[transition-state theory on RPBE//r²SCAN+rVV10] mono-H-terminated Si(111), one H per top-layer Si, etch step (*Si)GeBr3 + HF(g) → *SiH + GeBr3F(g) (HF breaking the last Ge-Si back bond), 1.15 nm^2 surface supercell (remark: r2SCAN+rVV10 missed its lab check on barriers; a lower path may exist): log10 r (r in s⁻¹ per free site) from the gas phase at 1 Torr, 25 °C = -33.6, log10 r (r in s⁻¹ per free site) from the gas phase at 1 Torr, 250 °C = -18.0, log10 r (r in s⁻¹ per free site) from the gas phase at 1 Torr, 600 °C = -9.5
[transition-state theory on HSE06-D3(BJ)//r²SCAN+rVV10] a-SiO2 with a surface Si-CH3 concentration of 4.1 × 10¹⁴ cm⁻², etch step (*O)3Si(CH3) + HCl(g) → (*O)2SiCl(CH3) + *OH (HCl breaking the Si-O back bond), scission of the 1.66 Å bond at the Si with starting bonds Si-O 1.61, 1.64, 1.66 Å and Si-C 1.84 Å, in-plane cell area 1.45 nm² (remark: r2SCAN+rVV10 missed its lab check on barriers; may include the release of crowding strain; one patch of a glass that a learned potential made; one site of one small amorphous model): log₁₀ of the barrier-crossing rate (s⁻¹ per free site) from the gas phase at 25 °C and 1 Torr = -16.7, log₁₀ of the barrier-crossing rate (s⁻¹ per free site) from the gas phase at 250 °C and 1 Torr = -8.6, log₁₀ of the barrier-crossing rate (s⁻¹ per free site) from the gas phase at 600 °C and 1 Torr = -4.2, log10 of the rate constant in s⁻¹ for passage from the adsorbed state through the TS at 25 °C = -13.6, log10 of the rate constant in s⁻¹ for passage from the adsorbed state through the TS at 250 °C = -2.9, log10 of the rate constant in s⁻¹ for passage from the adsorbed state through the TS at 600 °C = 2.8